First-principles data

cubic Y<sub>2</sub>O<sub>3</sub>, Hf-vacancy pair (Hf<sub>Y</sub>–V<sub>Y</sub>), charge -1, spin 1/2, on the Y site with 6 O at a mean 2.28 Å and the Y site with 6 O at a mean 2.28 Å, about C1 symmetry, nucleus: O with 4 Y at 2.27 to 2.37 Å, 2.76 Å from the atom with the most spin / PBEsol on HSE06 geometries (remark: this charge is never the stable one) / isotropic ¹⁷O hyperfine coupling a: -4.80 MHz / axial ¹⁷O hyperfine coupling b (A∥ = a + 2b): -13.2 MHz / quadrupole coupling eQVzz/h of ¹⁷O: -0.99 MHz / net spin on the atom (in its Voronoi cell): 0.085 electrons